Simulation summary

β-Si₃N₄(0001) with a NH₂ coverage of 6.0 nm⁻² and a NH coverage of 6.0 nm⁻², etch step (*N)2(*NH)Si(NH2) + HBr(g) → (*N)2(*NH)SiBr + NH3(g) (HBr replacing NH2), simulation cell with a 1.50 nm² cross-section parallel to the surface
functional: r2SCAN+rVV10
remark: the saddle covers only a later part of the step
Si-Br separation at the saddle point (bond formed in the reaction): 2.85 Å
N-H separation at the saddle point (bond formed in the reaction): 1.02 Å
bromine-hydrogen distance in the transition-state geometry, for the bond that breaks: 2.65 Å
silicon-nitrogen distance in the transition-state geometry, for the bond that breaks: 2.73 Å
lower bound on the magnitude of the transition-state imaginary frequency: 176 cm⁻¹